O3 Se1 Zn4 [No. 38] | DFT (PBE) | calculated band gap: 0.0 eV
vanadium indium boride (V₂InB₂) [No. 65] | revTPSS | density of states within about 0.4 eV of the Fermi level: 0.788 states/eV per atom
W4SSe7 [Pm], neutral Se vacancy (site 5 of 7), 24-atom cell | r2SCAN+rVV10 | mean outward shift of the defect site's first shell of neighbours: -0.070 Å | largest shift of a host atom: 0.081 Å
B2 PdAl(110) surface [No. 221], 12.9 Å thick | DFT (PBE) | density of states within about 0.2 eV of the Fermi level: 0.346 states/eV per atom